Simulation summary

r²SCAN run on hexagonal lanthanum(III) oxide(01-11) surface [P-3m1] (remark: with the H2O split) finished: adsorption energy of H2O = -1.69 eV
r²SCAN run on scheelite-type barium tungsten oxide(001) surface finished: adsorption energy of H2O = -0.69 eV